{"compound": "GeSeS", "space_group": "P2_1/c, No. 14", "method": "r2SCAN+rVV10", "rms displacement of S along the a axis at 298 K [Å]": 0.167, "root-mean-square displacement of sulfur atoms along b at 298 K [Å]": 0.136, "rms displacement of S along c at 298 K [Å]": 0.120}
{"compound": "AlGaSrTe4", "space_group": "P4/nbm, No. 125", "method": "hybrid DFT (HSE06)", "clamped-ion dielectric permittivity ε(∞)": 7.11, "optical refractive index": 2.67, "optical anisotropy Δn": 0.322, "normal-incidence reflectance below the band gap": 0.207, "αe [Å³ per formula unit]": 36.7}
{"compound": "GaGeAsS", "space_group": "P3m1, No. 156", "system": "hole carriers", "method": "r2SCAN with spin–orbit coupling", "remark": "The undoped crystal's own electrons and holes change the coefficient by 10 μV/K or more up to 10¹⁸ per cm³ at 900 K, and the second set's often at heavier doping and lower temperature too. Those values hang on the gap, and on giving electrons and holes the same relaxation time. r2SCAN usually makes a gap too narrow. HSE06 gives these bands a gap of 1.50 eV", "maximum power factor per unit relaxation time (PF/τ) at 300 K [×10¹⁰ W/(m K² s)]": 6.5, "maximum power factor per unit relaxation time (PF/τ) at 600 K [×10¹⁰ W/(m K² s)]": 16, "maximum power factor per unit relaxation time (PF/τ) at 900 K [×10¹⁰ W/(m K² s)]": 26}
{"compound": "HgI2-type zinc(II) chloride", "system": "calculated at 300 K", "method": "r2SCAN+rVV10", "frequency below which phonons contribute 50% of κL in 100 nm grains [cm-1]": 60, "frequency below which phonons contribute 90% of κL in 100 nm grains [cm-1]": 106}